Simulation summary

Ge7C (Imm2), Sb-on-Ge substitution (site 5 of 7), 1 in 28 by HSE06 -> calculated max. energy gap near EF 0.218 eV, calculated HOMO-LUMO gap 0.000 eV